{"compound": "Cu6PtPd", "space_group": "Fm-3m", "method": "GGA-PBEsol", "theoretical band gap [eV]": 0.00}
{"compound": "monoclinic NbAlO4", "method": "HSE", "theoretical band gap [eV]": 5.08}
{"compound": "Al2GaP3", "space_group": "P3m1", "method": "GGA-PBEsol", "theoretical band gap [eV]": 1.43}
{"compound": "GaAlS3", "space_group": "C2/m", "system": "(010) surface, 5.4 Å film", "method": "HSE06@PBE", "remark": "doubtful: the cells may differ in a second way, such as a distortion that only some of them made, so their differences needn't come from the stated change", "theoretical band gap [eV]": 2.97}
{"compound": "ordered MgAl0.5In1.5S4", "space_group": "R-3m", "method": "RPBE", "theoretical band gap [eV]": 1.72}
{"compound": "Pt4Pd2La9", "space_group": "P1", "method": "GGA-PBEsol", "theoretical band gap [eV]": 0.00}
{"compound": "hexagonal Laves phase Os2Y", "system": "(10-10) face, 13.6 Å thick film", "method": "r²SCAN", "theoretical band gap [eV]": 0.00, "experiment": "bulk Os2Y (C14, P63/mmc): band gap = 0 eV (a metal, no gap)"}
{"compound": "Ga2InN3", "space_group": "Cmc21", "system": "(100) face, 9.9 Å thick film", "method": "HSE06@PBE", "theoretical band gap [eV]": 2.33}
{"compound": "BAlNP", "space_group": "R3m", "system": "(11-20) surface, 9.5 Å film", "method": "HSE06@PBE", "theoretical band gap [eV]": 1.86}
{"compound": "B2 CdSc", "space_group": "Pm-3m", "method": "WC", "theoretical band gap [eV]": 0.00}
{"compound": "CoNi2", "space_group": "P-3m1", "system": "(0001) surface, 18.0 Å film", "method": "DFT-LDA", "theoretical band gap [eV]": 0.00}
{"compound": "3C-SiC", "space_group": "F-43m", "system": "(110) surface, 6.2 Å film, hydrogen-capped", "method": "RPBE", "theoretical band gap [eV]": 2.58, "experiment": "bulk SiC (β, sphalerite, F-43m): band gap = 2.3 eV (298 K)"}